Crystal & Space group & System & Method & Remark & Result & measured \\
\hline
Ga7N3Sb2As2 & P1 & - & r2SCAN & - & mean atomic volume 18.3 Å³/atom & - \\
V3Ge & Pm-3n & cell parameters taken from V3Sn & r2SCAN & - & density of states N(E) averaged over approximately EF ± 0.2 eV 1.475 states/eV per atom & - \\
Ga3PAs2 & C2/m & C2/m order with 56% unlike pairs & BEEF-vdW & - & density of states N(E) averaged over approximately EF ± 0.4 eV 0.500 states/eV per atom & - \\
LaRuSi2 & Cmcm & - & r2SCAN & - & ΘD (elastic) 410.0 K & - \\
BeAg2SnTe4 & C2 & - & MACE-MPA-0 (machine-learned potential) & - & configurational energy (I-42m ordering taken as zero) -19.07 meV per atom & - \\
TaIrGe & P-43m & - & r2SCAN & - & ρ_calc 13.18 g/cm^3; nearest-neighbor distance averaged over all atoms 2.595 Å; unit-cell edge length a 6.079 Å & - \\
Au3Cu & Pm-3m & +2% equibiaxial strain in (110) & HSE06 & - & theoretical bandgap energy 0.00 eV & unstrained Au3Cu (ordered L1_2, Pm-3m): band gap 0 eV (metallic, no gap) \\
Ti2Ge & I4/mcm & - & HSE12 & - & mean atomic volume 15.9 Å³/atom & - \\
C11H12FIN4O3 & P1 & pressure: 0.5 GPa & r2SCAN+D3(BJ) & - & theoretical bandgap energy 3.09 eV & - \\
Mg6SnAl & P4/mmm & - & r2SCAN+D3(BJ) & - & density of states N(E) averaged over approximately EF ± 0.2 eV 0.394 states/eV per atom & - \\
Pt2Au & Fd-3m & - & PBEsol & - & mean atomic volume 16.7 Å³/atom & - \\
K2NaAg3C6 & C2/m & - & MACE-MPA-0 (machine-learned potential) & - & mean atomic volume 23.5 Å³/atom & - \\
Sr2HfTiO6 & I4/m & - & r2SCAN & - & mean atomic volume 12.8 Å³/atom & - \\
TaMoCo4Al2 & P4/mmm & - & PBEsol+DMFT & - & long-time d-shell moment in the paramagnet (maximum over sites) 0.567 μ_B; largest unscreened (instantaneous) d-shell local moment 1.762 μ_B; effective mass enhancement 1.946 & - \\
AuPd2CuSn2 & P3m1 & - & HSE06 & - & density of states N(E) averaged over approximately EF ± 0.2 eV 0.257 states/eV per atom; elastic constant C11 179.8 GPa; elastic constant C12 115.2 GPa; elastic constant C13 95.34 GPa; elastic constant C33 164.7 GPa; elastic constant C44 -0.24 GPa & - \\
PbB2Te4 & I422 & - & PBEsol & without LO-TO splitting & ω_max(Γ) 634 1/cm & - \\